DFT results

compound, symmetry, system, method, result
AgC8V15, Cm, isolated Ag impurity, r2SCAN, solution energy E_sol of the solute 3.53 eV; dissolution energy per dopant atom at saturation 3.53 eV; volume change per dopant atom 4.5 Å³; binding energy E_bind between a dopant atom and a vacancy 1.67 eV
ordered GaSe0.5S0.5, Pnma, -, HSE06+D3, theoretical band gap 1.96 eV
ordered Ta0.2Nb0.8C, Immm, -, r2SCAN, surface energy for the energetically favored orientation and termination 1.60 J/m^2; WF of the most easily formed facet in its most stable termination 3.61 eV
NiSb31Sc32, Im-3m, -, r2SCAN, theoretical density 5.82 g/cm3; formation energy with respect to competing phases 448 meV atom⁻¹; cohesive energy per atom 3.98 eV per atom; total density of states (TDOS) at E_F 1.04 per eV per atom